Calculated properties

At the DFT (PBEsol) level, the (010) surface of Nb2AsP (Imm2, orthorhombic) (d_slab = 5.1 Å) shows an average nearest-neighbor distance of 2.498 angstrom, a film thickness t from the outermost nuclear positions of 3.408 angstrom and a shortest interatomic distance of 2.442 angstrom.